DFT results

formula & symmetry & functional & result \\
\hline
Bi2Fe2Ga2O9 & Pbam & r2SCAN+U & energy separation to the next valence band of the same spin 0.37 eV \\
MnGaPaO5 & C2/c, #15 & r2SCAN+U & energy separation to the next valence band of the same spin 0.11 eV \\
C24H28Ni2 & P-1, #2 & r2SCAN+rVV10 & energy separation to the next valence band of the same spin 0.71 eV \\
RbBaUSe4 & I4mm, #107 & r2SCAN+rVV10 & energy separation to the next valence band of the same spin 0.17 eV \\
Tl3Sc2PuSe6 & C2/m, #12 & r2SCAN+rVV10 & energy separation to the next valence band of the same spin 0.05 eV \\
Tl3Fe2PaO6 & P-3m1, #164 & r2SCAN+U & energy separation to the next valence band of the same spin 0.00 eV \\
Ba3CaMo2O9 & C2, #5 & r2SCAN+U & energy separation to the next valence band of the same spin 0.14 eV \\
K2Sc2NpS6 & C2/m, #12 & r2SCAN+rVV10 & energy separation to the next valence band of the same spin 0.03 eV \\
GdCu2O4 & C2/c, #15 & DFT (r2SCAN) & energy separation to the next valence band of the same spin 0.80 eV \\
KAg2PuCl6 & R-3 & r2SCAN+rVV10 & energy separation to the next valence band of the same spin 0.14 eV; E_VBM − E_VBM(opposite spin) 1.34 eV \\
KPuGe2Br8 & P-1, #2 & r2SCAN+rVV10 & energy separation to the next valence band of the same spin 0.16 eV; E_VBM − E_VBM(opposite spin) 0.86 eV \\
CrTiVS4 & Cm, #8 & DFT (r2SCAN) & energy separation to the next valence band of the same spin 0.26 eV \\
C4H16ClN8NpO6 & C2/c, #15 & r2SCAN+rVV10 & energy separation to the next valence band of the same spin 0.00 eV; E_VBM − E_VBM(opposite spin) 1.60 eV \\
TlSnVI6 & P312 & r2SCAN+U+rVV10 & energy separation to the next valence band of the same spin 0.26 eV \\
CuFeRh4Se8 & F-43m, #216 & DFT (r2SCAN) & energy separation to the next valence band of the same spin 0.00 eV \\
SrV2O5 & Pmmn, #59 & r2SCAN+U & energy separation to the next valence band of the same spin 0.00 eV \\